Crystal & Space group & System & Functional & Mean radial displacement of the defect's first coordination shell (positive outward) [Å] & Maximum change in position of a host atom [Å] \\
\hline
ZrTiAs$_2$ & R3m & neutral zirconium-on-arsenic antisite (6-fold site), 28 atoms/cell & r2SCAN meta-GGA & 0.148 & 0.288 \\
Ga$_5$Al$_3$Sb$_8$ & Cm & neutral antimony-on-gallium antisite (site 3 of 5), 48 atoms/cell & r2SCAN meta-GGA & 0.276 & 0.334 \\
Mg3Cd2ZnS6 & P3m1 & neutral Zn vacancy, 48-atom cell & r2SCAN meta-GGA & 0.059 & 0.247 \\
ScTi3 & Pmmn & neutral Sc-on-Ti antisite (site 1 of 2), 32-atom cell & r2SCAN meta-GGA & 0.047 & 0.070 \\